Simulation summary

At the transition-state theory on rev-vdW-DF2//r2SCAN+rVV10 (no better than guessing on published processes) level, the initial uptake of tetrakis(ethylmethylamido)hafnium with no inhibitor on Ru(0001), with a quarter layer of O in hcp hollows (2×2) versus amorphous SiO2 with 4.1 OH per nm² (precursor at 10 Pa) (remark: this method missed its lab check on sticking probabilities; first steps on ideal surfaces, not a film's selectivity; one patch of a glass that a learned potential made; the slab has a lower form; this approach missed its lab check on selectivity; uptake on O-covered Ru may be too high; uptake on SiO2 may be too high) shows a log10 of the uptake rate on O-covered Ru over that on SiO2 (150 °C) of 0.0, a log10 of the uptake rate on O-covered Ru over that on SiO2 (250 °C) of 0.0 and a log10 of the uptake rate on O-covered Ru over that on SiO2 (350 °C) of 0.0.